First-principles data

With HSE06 (relaxed in HSE06), we obtain for the N_O defect in amorphous InGaZnO4 (site: O, original coordination: 2 Ga (1.89, 1.89 Å) + 1 In (2.20 Å), Fermi level: CBM, reference states: ½N2 and ½O2) (remark: a learned potential made the glass; not checked against measurements, and a related check on crystals missed; one site in one model) an E^f (q = +1) of 5.17 eV, an E^f (q = 0) of 4.45 eV and an E^f (q = -1) of 3.81 eV.